crystal & symmetry & method & net magnetic moment μ [μB per atom] \\
\hline
SnSeS & P2$_1$/m, no. 11 & r2SCAN+rVV10 & 0.0 \\
RbHTeO$_3$ & P$\bar{1}$, no. 2 & r2SCAN meta-GGA & 0.0 \\
RbBrClF & P4mm & r2SCAN meta-GGA & 0.0 \\
NbRhSb & P6$_3$mc, no. 186 & r2SCAN meta-GGA & 0.0 \\
TaVO$_5$ & Cc, no. 9 & r2SCAN meta-GGA & 0.0 \\
SiO$_2$ (silicon(IV) oxide) & Cc, no. 9 & r2SCAN+rVV10 & 0.0 \\
Sn$_2$I$_3$Br & P2$_1$/m, no. 11 & r2SCAN+rVV10 & 0.0 \\
Cs$_2$AgGeCl$_5$ & Ima2, no. 46 & r2SCAN meta-GGA & 0.0 \\
Hg$_3$ZnSCl$_6$ & R3, no. 146 & r2SCAN meta-GGA & 0.0 \\
Mg6SbPN2 & R32 & r2SCAN meta-GGA & 0.0 \\
K3TaO4 & Pmn21 & r2SCAN meta-GGA & 0.0 \\
Rh$_3$InPbSe$_2$ & R$\bar{3}$m, no. 166 & r2SCAN meta-GGA & 0.0 \\
NbSe$_2$IBr & Cm, no. 8 & r2SCAN+rVV10 & 0.0 \\
RaSrMg2S4 & Cm & r2SCAN+rVV10 & 0.0 \\
Cs$_3$V$_5$O$_{14}$ & P31m, no. 157 & DFT (PBEsol) & 0.0 \\
UTi$_2$TeO$_{10}$ & C2/c, no. 15 & r2SCAN meta-GGA & 0.0 \\